{"compound": "elementary step H₂(ads) + I(ads) → HI(ads) + H(ads) on Mo(111)", "method": "RPBE//rev-vdW-DF2", "remark": "not checked against measurements", "surface reaction energy ΔE, each adsorbate in its own cell [eV]": 1.55}